Simulation summary

## Ni2MgO3 (#164), -3% biaxial strain in the (0001) plane
WC results
average volume per atom: 8.9 Å³ per atom

## Al2Ni9Nb (#123), -1.5% uniaxial strain along [100]
PBEsol results
E_strained − E_unstrained: 1.497 meV atom⁻¹
uniaxial stress σ (positive in tension): -2.616 GPa

## Cr2MoSi6 (#21), -1.6% biaxial strain in the (001) plane
PET-OMAD-S+D3(BJ) (machine-learned potential) results
average volume per atom: 11.5 Å³ per atom

## ordered GaTe0.5Se0.5 (#187)
MACE-MPA-0+D3(BJ) (machine-learned potential) results
average volume per atom: 26.9 Å³ per atom

## Si-XII
PBE results
remark: doubtful
Voigt–Reuss–Hill shear modulus: 60.87 GPa
Young's modulus (Voigt–Reuss–Hill average): 145.7 GPa
ν_VRH: 0.197
empirically predicted hardness HV: 9.191 GPa
isotropic aggregate VP: 7.936 km s⁻¹
transverse elastic wave velocity in the polycrystal: 4.876 km s⁻¹
lab value: Si (Fd-3m): shear modulus = 68.9 GPa, Young's modulus = 170 GPa (single crystal, LSI chip), microindentation hardness = 11.27 GPa, longitudinal speed of sound = 9.2 km/s, transverse speed of sound = 5.4 km/s; Si (amorphous): Poisson's ratio = 0.22 (298 K)

## Mn2La2I (#187)
PBEsol results
unit-cell parameter a: 3.895 Å
c lattice constant: 9.299 Å
mass density: 6.994 g/cc
mean distance to the closest neighbouring atom: 2.808 Å
minimum distance from I to its nearest neighbors: 3.414 Å
longest center-to-vertex distance in the I coordination polyhedron: 3.414 Å

## TiN (Fm-3m), on the lattice of ZrN
PBEsol results
D(E) averaged from about 0.2 eV below to about 0.2 eV above EF: 0.578 states/eV per atom
average electron speed at the Fermi level: 5.535 10⁵ m/s
Voigt–Reuss–Hill shear modulus: 86.63 GPa
Young's modulus (Voigt–Reuss–Hill average): 195.6 GPa
C11: 152.4 GPa
C12: 55.48 GPa
lab value: unstrained TiN (NaCl type, Fm-3m): Young's modulus = 390 GPa; unstrained TiN (cubic, Fm-3m): shear modulus = 192 GPa

## O3-ScNaO2 (#166), +3% biaxial strain in the (0001) plane
HSE03 results
calculated energy gap: 5.53 eV